With r2SCAN+rVV10, we obtain for Cu3Zn2O5 (C2/m) an atomic volume of 9.8 A^3/atom.
With r2SCAN+U, we obtain for SrMn3O4 (P3121) a formation energy per atom of -2.20 eV/atom.
With r²SCAN, we obtain for Ag5(HF2)2F8 (C2/m) a shear modulus μ of 15 GPa and an elastic modulus of 40 GPa.
Calculations on Na3Os2Sb5 (P1) with r²SCAN yield a calculated minimum vertical gap between the valence and conduction bands of 0.26 eV.
With r²SCAN, we obtain for BaSi(PO4)2 (C2/m) a formation energy per atom of -2.83 eV/atom.
With r²SCAN, we obtain for CaIrO3F (P21/c) a maximum atomic magnetic moment μ_max of 0.61 μB, a spontaneous magnetization of 0.00 T and a ferromagnetic stabilization energy relative to the lowest competing magnetic order of -69 meV per magnetic atom.
Calculations on GeMoO4 (110) (P2/c) with r²SCAN yield an E_surf of 1.04 J/m2.
With r²SCAN, we obtain for CaGe2Bi2 (P21/m) an atomic volume of 28.9 A^3/atom.
Calculations on AgIn2O2(OH)4 (001) (P-1) with r2SCAN+rVV10 (remark: perhaps lowered by a distortion) yield an E_surf of 1.18 J/m2.
With r²SCAN, we obtain for Co4Mn4Si7PN16 (P1) a shear modulus μ of 100 GPa and an elastic modulus of 257 GPa.
With r²SCAN, we obtain for Ga3ZrO6 (Pnnm) a magnetic moment of 0.00 μ_B/atom.
With HSE, we obtain for Hf4PtAu2Si (Amm2) a calculated band-gap energy of 0.00 eV.